{"compound": "tetragonal NbTaGe", "space_group": "No. 139", "method": "MACE-MPA-0 (machine-learned potential)", "cell volume per atom [Å3/atom]": 17.4}